First-principles data

crystal & system & method & remark & result \\
\hline
a bilayer of BiTeBr (Te-Bi-Br from the bottom) sliding from AbC AbC to AbC BcA stacking & sites lettered from the bottom, anions in capitals & rev-vdW-DF2 & not checked against measurements & lattice const. (fixed to the 1L value) 4.279 Å; change in the electrostatic potential step (top vacuum minus bottom vacuum) 17.3 mV; switchable 2D polarisation (half the magnitude of the change in vertical dipole per unit area) 0.077 pC/m \\
bilayer of GaSe-type Ga2SeTe (Te-Ga-Ga-Se from the bottom) on SnSe2 sliding from AbC AbbA to AbC BccB stacking & atomic planes listed from the bottom, A/B/C for anions, layers strained to share one in-plane unit cell & LDA & not checked against measurements & lattice constant 3.819 Å \\